Simulation summary

r2SCAN+rVV10//rev-vdW-DF2 run on reaction CoH(PF3)4(g) + 7/6 (CH3)2NNH2(g) → Co(s) + 4 PF3(g) + HCN(g) + 4/3 CH4(g) + 4/3 NH3(g) (remark: this method missed its lab check, putting depositions too far uphill) finished: reaction energy without zero-point or thermal corrections = 2.06 eV, reaction Gibbs energy at 200 °C with all gaseous species at partial pressures of 1 bar = -2.47 eV, reaction Gibbs energy at 300 °C with all gaseous species at partial pressures of 1 bar = -3.33 eV, reaction Gibbs energy at 400 °C with all gaseous species at partial pressures of 1 bar = -4.17 eV
rev-vdW-DF2 run on deposition of solid W by W(C₆H₆)₂(g) + 3 H₂(g) → W(s) + C₆H₆(g) + 3 C₂H₄(g) (remark: this method missed its lab check, putting depositions too far uphill) finished: reaction energy without zero-point or thermal corrections = -1.79 eV, reaction Gibbs energy at 200 °C with all gaseous species at partial pressures of 1 bar = -2.00 eV, reaction Gibbs energy at 300 °C with all gaseous species at partial pressures of 1 bar = -2.13 eV, reaction Gibbs energy at 400 °C with all gaseous species at partial pressures of 1 bar = -2.25 eV
r2SCAN+rVV10//rev-vdW-DF2 run on reaction 2 NiCp(NO)(g) + 5/2 [AlH(CH3)2]2(g) → Ni2Al3(s) + 2 AlCp(g) + 2 CO(g) + 3/2 H2(g) + N2(g) + 8 CH4(g) (remark: this method missed its lab check, putting depositions too far uphill) finished: reaction energy without zero-point or thermal corrections = -5.74 eV, reaction Gibbs energy at 200 °C with all gaseous species at partial pressures of 1 bar = -11.42 eV, reaction Gibbs energy at 300 °C with all gaseous species at partial pressures of 1 bar = -12.55 eV, reaction Gibbs energy at 400 °C with all gaseous species at partial pressures of 1 bar = -13.66 eV
rev-vdW-DF2 run on reaction Mo(C6H6)2(g) + 8/3 SiH3Cl(g) → MoSi2(s) + 2 C6H6(g) + 2/3 SiCl4(g) + 4 H2(g) (remark: this method missed its lab check, putting depositions too far uphill) finished: reaction energy without zero-point or thermal corrections = -3.37 eV, reaction Gibbs energy at 200 °C with all gaseous species at partial pressures of 1 bar = -4.98 eV, reaction Gibbs energy at 300 °C with all gaseous species at partial pressures of 1 bar = -5.29 eV, reaction Gibbs energy at 400 °C with all gaseous species at partial pressures of 1 bar = -5.60 eV
rev-vdW-DF2 run on the reaction Ni(acac)2(g) + Si2H6(g) → Ni(s) + 2 SiH3OC(CH3)(CHC(CH3)(O))(g), acac: acetylacetonate (remark: this method missed its lab check, putting depositions too far uphill) finished: reaction energy without zero-point or thermal corrections = -0.96 eV, reaction Gibbs energy at 200 °C with all gaseous species at partial pressures of 1 bar = -1.02 eV, reaction Gibbs energy at 300 °C with all gaseous species at partial pressures of 1 bar = -1.04 eV, reaction Gibbs energy at 400 °C with all gaseous species at partial pressures of 1 bar = -1.05 eV
rev-vdW-DF2 run on TiSi₂(s) formation via TiCl₄(g) + 2 SiH₃CH₃(g) → TiSi₂(s) + 2 CH₄(g) + 4 HCl(g) (remark: this method missed its lab check, putting depositions too far uphill) finished: reaction energy without zero-point or thermal corrections = 2.23 eV, reaction Gibbs energy at 200 °C with all gaseous species at partial pressures of 1 bar = 0.70 eV, reaction Gibbs energy at 300 °C with all gaseous species at partial pressures of 1 bar = 0.38 eV, reaction Gibbs energy at 400 °C with all gaseous species at partial pressures of 1 bar = 0.05 eV
RPBE//rev-vdW-DF2 run on reaction 4 Ti(CH3)Cl3(g) + 3/2 N2H4(g) → TiN(s) + 3 TiCl4(g) + 4 CH3(g) + 2 NH3(g) (remark: this method missed its lab check, putting depositions too far uphill) finished: reaction energy without zero-point or thermal corrections = 1.52 eV, reaction Gibbs energy at 200 °C with all gaseous species at partial pressures of 1 bar = -0.88 eV, reaction Gibbs energy at 300 °C with all gaseous species at partial pressures of 1 bar = -1.30 eV, reaction Gibbs energy at 400 °C with all gaseous species at partial pressures of 1 bar = -1.71 eV
optB88-vdW//rev-vdW-DF2 run on reaction MoCp(CO)2(NO)(g) + 3/2 HCHO(g) → Mo(s) + 3/2 C2H2(g) + HCN(g) + 9/2 CO(g) + 2 H2(g) (remark: this method missed its lab check, putting depositions too far uphill) finished: reaction energy without zero-point or thermal corrections = 6.77 eV, reaction Gibbs energy at 200 °C with all gaseous species at partial pressures of 1 bar = 1.49 eV, reaction Gibbs energy at 300 °C with all gaseous species at partial pressures of 1 bar = 0.54 eV, reaction Gibbs energy at 400 °C with all gaseous species at partial pressures of 1 bar = -0.41 eV
rev-vdW-DF2 run on reaction Ru(EtCp)2(g) + 31/3 O3(g) → Ru(s) + 14 CO2(g) + 6 H2(g) + 3 H2O(g) (remark: this method missed its lab check, putting depositions too far uphill) finished: reaction energy without zero-point or thermal corrections = -75.10 eV, reaction Gibbs energy at 200 °C with all gaseous species at partial pressures of 1 bar = -83.01 eV, reaction Gibbs energy at 300 °C with all gaseous species at partial pressures of 1 bar = -84.52 eV, reaction Gibbs energy at 400 °C with all gaseous species at partial pressures of 1 bar = -86.03 eV
r2SCAN+rVV10//rev-vdW-DF2 run on the reaction MoO2Cl2(g) + 3/2 H2(g) + NH3(g) → MoN(s) + 2 HCl(g) + 2 H2O(g) (remark: this method missed its lab check, putting depositions too far uphill) finished: reaction energy without zero-point or thermal corrections = 0.14 eV, reaction Gibbs energy at 200 °C with all gaseous species at partial pressures of 1 bar = -0.07 eV, reaction Gibbs energy at 300 °C with all gaseous species at partial pressures of 1 bar = -0.12 eV, reaction Gibbs energy at 400 °C with all gaseous species at partial pressures of 1 bar = -0.18 eV
RPBE//rev-vdW-DF2 run on the reaction CoCp2(g) + 2 SiH2I2(g) → CoSi2(s) + 2/3 CpH(g) + 10/3 C2H2(g) + 5/3 H2(g) + 2 I2(g) (remark: this method missed its lab check, putting depositions too far uphill) finished: reaction energy without zero-point or thermal corrections = 7.24 eV, reaction Gibbs energy at 200 °C with all gaseous species at partial pressures of 1 bar = 3.86 eV, reaction Gibbs energy at 300 °C with all gaseous species at partial pressures of 1 bar = 3.23 eV, reaction Gibbs energy at 400 °C with all gaseous species at partial pressures of 1 bar = 2.58 eV
r2SCAN+rVV10//rev-vdW-DF2 run on reaction 1/3 [CuCl]3(g) + 1/6 (CH3)3CNH2(g) → Cu(s) + 1/6 CH3CCH(g) + 1/6 HCN(g) + HCl(g) (remark: this method missed its lab check, putting depositions too far uphill) finished: reaction energy without zero-point or thermal corrections = 0.65 eV, reaction Gibbs energy at 200 °C with all gaseous species at partial pressures of 1 bar = 0.01 eV, reaction Gibbs energy at 300 °C with all gaseous species at partial pressures of 1 bar = -0.10 eV, reaction Gibbs energy at 400 °C with all gaseous species at partial pressures of 1 bar = -0.21 eV
optB88-vdW//rev-vdW-DF2 run on reaction Ir(C2H4)2(acac)(g) + 2 N2H4(g) → Ir(s) + 3/2 C2H4(g) + 4 HCN(g) + 2 CO(g) + 13/2 H2(g), acac: acetylacetonate (remark: this method missed its lab check, putting depositions too far uphill) finished: reaction energy without zero-point or thermal corrections = 7.11 eV, reaction Gibbs energy at 200 °C with all gaseous species at partial pressures of 1 bar = -2.21 eV, reaction Gibbs energy at 300 °C with all gaseous species at partial pressures of 1 bar = -3.76 eV, reaction Gibbs energy at 400 °C with all gaseous species at partial pressures of 1 bar = -5.32 eV
r2SCAN+rVV10//rev-vdW-DF2 run on reaction 5 TaI5(g) + 3 N2H4(g) → Ta5N6(s) + 6 H2(g) + 25/2 I2(g) (remark: this method missed its lab check, putting depositions too far uphill) finished: reaction energy without zero-point or thermal corrections = 3.71 eV, reaction Gibbs energy at 200 °C with all gaseous species at partial pressures of 1 bar = -3.50 eV, reaction Gibbs energy at 300 °C with all gaseous species at partial pressures of 1 bar = -4.64 eV, reaction Gibbs energy at 400 °C with all gaseous species at partial pressures of 1 bar = -5.78 eV
r2SCAN+rVV10//rev-vdW-DF2 run on reaction 2 AlH3(N(CH3)3)(g) + NiCp(NO)(g) → NiAl(s) + AlCp(g) + 2 N(CH3)3(g) + 1/2 H2(g) + NH3(g) + H2O(g) (remark: this method missed its lab check, putting depositions too far uphill) finished: reaction energy without zero-point or thermal corrections = -3.92 eV, reaction Gibbs energy at 200 °C with all gaseous species at partial pressures of 1 bar = -5.23 eV, reaction Gibbs energy at 300 °C with all gaseous species at partial pressures of 1 bar = -5.56 eV, reaction Gibbs energy at 400 °C with all gaseous species at partial pressures of 1 bar = -5.89 eV
r2SCAN+rVV10//rev-vdW-DF2 run on reaction ScCp2Cl(g) + 5/14 Si3H8(g) → ScSi(s) + 2 CpH(g) + 1/14 SiCl2(g) + 6/7 HCl(g) (remark: this method missed its lab check, putting depositions too far uphill) finished: reaction energy without zero-point or thermal corrections = 2.66 eV, reaction Gibbs energy at 200 °C with all gaseous species at partial pressures of 1 bar = 1.71 eV, reaction Gibbs energy at 300 °C with all gaseous species at partial pressures of 1 bar = 1.51 eV, reaction Gibbs energy at 400 °C with all gaseous species at partial pressures of 1 bar = 1.32 eV
rev-vdW-DF2 run on reaction RuCl₂(CO)₃(g) + 5/3 Al(CH₃)₃(g) → RuAl(s) + 2/3 AlCl₃(g) + 5/2 C₂H₆(g) + 3 CO(g) (remark: this method missed its lab check, putting depositions too far uphill) finished: reaction energy without zero-point or thermal corrections = -2.60 eV, reaction Gibbs energy at 200 °C with all gaseous species at partial pressures of 1 bar = -4.25 eV, reaction Gibbs energy at 300 °C with all gaseous species at partial pressures of 1 bar = -4.60 eV, reaction Gibbs energy at 400 °C with all gaseous species at partial pressures of 1 bar = -4.93 eV
r2SCAN+rVV10//rev-vdW-DF2 run on reaction 5 Ti(CH3)2Cp2(g) + 13 SiCl4(g) + 36 H2(g) → Ti5Si3(s) + 10 cyclo[CH(SiH3)CHCHCHCH](g) + 5 C2H4(g) + 52 HCl(g) (remark: this method missed its lab check, putting depositions too far uphill) finished: reaction energy without zero-point or thermal corrections = 53.03 eV, reaction Gibbs energy at 200 °C with all gaseous species at partial pressures of 1 bar = 39.62 eV, reaction Gibbs energy at 300 °C with all gaseous species at partial pressures of 1 bar = 36.92 eV, reaction Gibbs energy at 400 °C with all gaseous species at partial pressures of 1 bar = 34.28 eV
RPBE//rev-vdW-DF2 run on reaction Zr(CH3O)(MeCp)2(CH3)(g) + 2 [AlCl3]2(g) + 5/2 H2(g) → ZrAl3(s) + Al(CH3)Cl2(g) + 2 cyclo[C(CH2)CHCHCHCH](g) + CO(g) + 10 HCl(g) (remark: this method missed its lab check, putting depositions too far uphill) finished: reaction energy without zero-point or thermal corrections = 16.08 eV, reaction Gibbs energy at 200 °C with all gaseous species at partial pressures of 1 bar = 9.36 eV, reaction Gibbs energy at 300 °C with all gaseous species at partial pressures of 1 bar = 8.12 eV, reaction Gibbs energy at 400 °C with all gaseous species at partial pressures of 1 bar = 6.88 eV
rev-vdW-DF2 run on reaction 2 Ti(C6H6)2(g) + 1/2 Si2Cl6(g) → TiSi(s) + TiCl3(g) + 2 C6H6(g) + 6 C2H2(g) (remark: this method missed its lab check, putting depositions too far uphill) finished: reaction energy without zero-point or thermal corrections = 12.48 eV, reaction Gibbs energy at 200 °C with all gaseous species at partial pressures of 1 bar = 6.62 eV, reaction Gibbs energy at 300 °C with all gaseous species at partial pressures of 1 bar = 5.52 eV, reaction Gibbs energy at 400 °C with all gaseous species at partial pressures of 1 bar = 4.41 eV
rev-vdW-DF2 run on reaction 1/2 [RuCl2(CO)3]2(g) + 7 AlH3(N(CH3)3)(g) → RuAl6(s) + AlHCl2(g) + 7 N(CH3)3(g) + 3 CO(g) + 10 H2(g) (remark: this method missed its lab check, putting depositions too far uphill) finished: reaction energy without zero-point or thermal corrections = -0.59 eV, reaction Gibbs energy at 200 °C with all gaseous species at partial pressures of 1 bar = -9.38 eV, reaction Gibbs energy at 300 °C with all gaseous species at partial pressures of 1 bar = -11.07 eV, reaction Gibbs energy at 400 °C with all gaseous species at partial pressures of 1 bar = -12.77 eV
RPBE//rev-vdW-DF2 run on reaction 3/2 [RhCl(CO)2]2(g) + 11/2 SiH4(g) → Rh3Si4(s) + 3/2 SiCl2(g) + 6 CO(g) + 11 H2(g) (remark: this method missed its lab check, putting depositions too far uphill) finished: reaction energy without zero-point or thermal corrections = 0.16 eV
r2SCAN+rVV10//rev-vdW-DF2 run on the reaction Rh(CH2CHCH2)(CO)2(g) + 3 NH3(g) → Rh(s) + 3 HCN(g) + 2 CO(g) + 11/2 H2(g) (remark: this method missed its lab check, putting depositions too far uphill) finished: reaction energy without zero-point or thermal corrections = 8.28 eV, reaction Gibbs energy at 200 °C with all gaseous species at partial pressures of 1 bar = 2.95 eV, reaction Gibbs energy at 300 °C with all gaseous species at partial pressures of 1 bar = 2.11 eV, reaction Gibbs energy at 400 °C with all gaseous species at partial pressures of 1 bar = 1.26 eV
optB88-vdW//rev-vdW-DF2 run on reaction 5 MoH2Cp2(g) + 3 SiH4(g) → Mo5Si3(s) + 10 CpH(g) + 6 H2(g) (remark: this method missed its lab check, putting depositions too far uphill) finished: reaction energy without zero-point or thermal corrections = -2.16 eV, reaction Gibbs energy at 200 °C with all gaseous species at partial pressures of 1 bar = -7.69 eV, reaction Gibbs energy at 300 °C with all gaseous species at partial pressures of 1 bar = -8.88 eV, reaction Gibbs energy at 400 °C with all gaseous species at partial pressures of 1 bar = -10.05 eV